PBEsol on HSE06 geometries predicts that the Au_Si-Bi_Si associate in diamond cubic Si in Fd-3m, cubic (charge +1, spin 3/2, about C3v symmetry, nucleus: Si with 3 Si at 2.34 Å and 1 Bi at 2.62 Å, 4.41 Å from the atom with the most spin, mean of 3 alike) (remark: the ground state is unsure; not a gapped ground state in this method; the isotropic part lacks core polarization) has a ²⁹Si a_iso of -2.13 MHz and a silicon-29 dipolar hyperfine coupling constant (A∥ − A_iso)/2 of -2.15 MHz.
DLPNO-CCSD(T)/CBS//B3LYP-D4 plus ωB97M-V/SMD solvation predicts that Si–H bond cleavage by water, assisted by aqueous NH3, in Si(SiH3)2F-H (a cluster model of Si) (3 extra explicit H2O, [etchant] = 1 M, associative pathway) (remark: this method missed its lab check) has a Gibbs energy of activation at 25 °C taken as the largest increase from the reactants or any preceding minimum of 67.7 kJ/mol and a base-10 logarithm of the per-bond Eyring rate in s⁻¹ at 25 °C and an etchant concentration of 1 mol L⁻¹ of 0.9.
r2SCAN predicts that a Ga atom (neighbours O at 1.88, 1.91, 1.98 and 1.99 Å; H at 1.69 Å; nearest metal Ga at 2.89 Å; 1.69 Å from the defect) at an O vacancy with one H 4.3 Å away (charge -1; as H on metal; the missing O was bonded to 1 In and 2 Ga; the metals nearest to the vacant site are Ga at 1.6 Å, Ga at 1.7 Å, In at 1.8 Å, Ga at 2.7 Å and Ga at 4.2 Å) in amorphous In-Ga-O with In:Ga = 1:1 (remark: such values missed their lab check; a learned potential made the glass; metals trap two of the electrons, and in HSE06 such forms are almost never as stable as charge +1) has a ⁷¹Ga C_Q of 19.9 MHz and an EFG asymmetry parameter η of 0.84.
r2SCAN + Boltzmann transport gives fluorite PtAl2(110) with 8.1 O atoms per nm², deposited at random and annealed (ensemble average over 2 supercells, each 148 Å² in surface area) (remark: this method missed its lab check on pure metals) a surface diffuseness 1 − p (0 = fully specular) of 0.852, a Δρ·d per surface, thick-film limit, averaged over current directions of 12.38 μΩ cm nm, a thickness-normalised excess resistivity Δρ·d for one surface of a thick film, current in the [1-10] direction of 11.36 μΩ cm nm and a thickness-normalised excess resistivity Δρ·d for one surface of a thick film, current in the [001] direction of 13.41 μΩ cm nm.